Computed values

In_5/Ge(100)-p(2×2), clean, asymmetric dimers, lowest flat-lying form by r²SCAN+rVV10 (remark: the flat form isn't level) → shortest In-In bond length in the cluster 2.92 Å, distance to the nearest surface Ge atom 2.71 Å, sum of the Bader charges of the cluster atoms 1.47 e, Hirshfeld-partitioned net spin moment on the supported cluster 0.4 μ_B, E_adh, frozen free-cluster reference (positive = bound) 9.40 eV
rutile-type TiO2 with 2 Y and 1 Mo substituted on the Ti sublattice per 16-formula-unit cell, lowest arrangement found, stress-free, space group P1 by r²SCAN+rVV10 (remark: not checked against measurements; the rutile cell is partly reconstructed; the rutile cell can't hold a distortion that may lower it) → fractional contribution of oxygen to the valence band edge 0.98, Mo contribution to the conduction band minimum 0.43, Ti contribution to the conduction band minimum 0.38, O contribution to the conduction band minimum 0.18
α-aluminium oxide (space group R-3c), Te dopant on an O site, net spin 0 μB at charge +4 and 1 μB at charge +3 by r2SCAN (remark: it has rearranged away from the named sites; one charge is never the lowest (negative U); an unsure charge correction; such values missed their lab check) → lattice relaxation energy in charge state +4, starting from the relaxed structure of charge state +3 1.46 eV, mean number of phonons emitted (Huang–Rhys factor) on relaxing in charge state +4 from the charge +3 geometry 36, effective phonon energy at charge +4, +4/+3 configuration coordinate 33 meV, lattice relaxation energy in charge state +3, starting from the relaxed structure of charge state +4 1.56 eV, mean number of phonons emitted (Huang–Rhys factor) on relaxing in charge state +3 from the charge +4 geometry 38, effective phonon energy at charge +3, +4/+3 configuration coordinate 34 meV
clean monoclinic HfO2(-111) surface, surface O atom (bonded to 2 Hf, and to Si of the adsorbate; 0.1 Å above the adsorbate-free surface's top heavy atom) beside the adsorbed product of the step SiH2(NEt2)2 → SiH2(NEt2)* + NEt2*, coverage 0.76 per nm² by r²SCAN+rVV10 (remark: the product may have lower forms) → distance from O to its nearest bonded Hf neighbour 2.12 Å, length of the longest oxygen–hafnium bond 2.26 Å, distance from surface O to the bonded Si atom of the adsorbate 1.62 Å